Simulation summary

When polar Pca2₁ ZrO₂ containing Ba on 3.12% of cation sites together with compensating O-site vacancies on 1.56% of O sites (σ = 0, Zr₃₁BaO₆₃ SQS (one configuration), monodomain, direction 1 = longest axis, direction 3 = +P defined from the fluorite structure) is calculated with r2SCAN+rVV10 (remark: not checked against measurements), the stiffness matrix element C44 is 85 GPa, the stiffness matrix element C55 is 83 GPa and the stiffness matrix element C66 is 113 GPa.

We ran RPBE on adsorbed C₂H₂ on bare Rh(111) (non-dissociative adsorption, θ = 1.01 nm⁻²) and found that its shortest bond from adsorbate C to surface Rh is 2.01 Å.

We ran HSE06 on r2SCAN geometries on an In atom (bonded to 5 O; 3.58 Å from the defect) at interstitial H (charge -1; as a hydroxyl; nearest metals Ga at 2.4 Å, In at 2.6 Å, In at 2.7 Å, Ga at 2.8 Å and Ga at 2.9 Å) in amorphous In-Ga oxide (In:Ga = 1:1) (remark: such values missed their lab check, which had only other elements; a learned potential made the glass; the structure isn't a minimum in HSE06; metals trap two of the electrons, and in HSE06 such forms are almost never as stable as charge +1; includes a lasting rearrangement of the glass) and found that its QCC C_Q for In-115 is 254 MHz.

When Te on O's site in monoclinic HfO2 [P21/c] (on the O site with 3 Hf neighbours at a mean 2.08 Å, net spin 1 μB at charge +1 and 0 μB at charge 0) is calculated with HISS (remark: it has rearranged away from the named sites; one charge is never the lowest (negative U); this method missed its lab check), the (0/+) donor level above the valence band is 3.18 eV and the (0/+) donor level below the conduction band is 3.40 eV.

When the point defect Wᵢ in GaAs (gallium arsenide) is calculated with hybrid DFT (HSE06) (remark: a lower state may be missing; this method missed its lab check), the lower limit of the stable charge states is 0.00 e.

When the (V_{Si}–B_{Ge}) defect complex in zinc blende SiGe (ordered-alloy cell, N↑ − N↓ equivalent to 1 μB with defect charge 0 and 2 μB with defect charge -1) is calculated with DFT (r2SCAN) (remark: the spin is unsure; this method missed its lab check), the (−/0) acceptor level above the valence band is 0.25 eV and the (−/0) acceptor level below the conduction band is 0.52 eV.

When the point defect As_{Ti} in rutile titanium dioxide [P4₂/mnm, tetragonal] (chemical potentials referenced to the elemental phases) is calculated with rev-vdW-DF2 with HSE06 band edges (remark: not checked against measurements), the energy of defect formation with the Fermi level at the gap centre is 5.65 eV and the energetically most favorable charge state, Fermi level halfway between VBM and CBM is 1 e.

We ran HSE06 on r2SCAN geometries on a Ga atom (bonded to 4 O; 3.23 Å from the defect) at an O vacancy (charge +2; the missing O was bonded to 4 In; nearest metals In at 2.0 Å, In at 2.2 Å, In at 2.5 Å, Ga at 3.2 Å and In at 3.5 Å) in In-Ga-O in the amorphous phase (In:Ga at. ratio 1:2) (remark: such values missed their lab check; a learned potential made the glass; includes a lasting rearrangement of the glass) and found that its ⁷¹Ga NMR quadrupolar coupling parameter C_Q is 3.4 MHz.